Calculated properties

Formula, Symmetry, Functional, Computed E_g [eV]
Nb4W, "I4/m, no. 87", HSE12, 0.00